Computed values

crystal  space group  system  theory  remark  surface formation energy [J m⁻²]
B2S3  Cc  (010) surface  DFT-r2SCAN  -  0.1
Be4HgZnP4(203) surface  P-4m2, tetragonal  -  DFT-r2SCAN  perhaps lowered by a distortion  0.5
Co6PdPt  P4/mmm  (104) surface  DFT-r2SCAN  -  2.0
Ag2Th2N2TeSe(102) surface  P4mm, tetragonal  -  DFT-r2SCAN  -  0.7
Au2ZnGa3  P4/nmm  (102) surface  DFT-r2SCAN  -  0.7
B4C(11-1) surface  Cm, monoclinic  -  DFT-r2SCAN  may be polar  3.5
Sc6Ni8Pt8Si7  Fm-3m  (311) surface  DFT-r2SCAN  -  1.9
Zn3SnGe2Sb2Te2(118) surface  I-4m2, tetragonal  -  r2SCAN+rVV10  -  0.7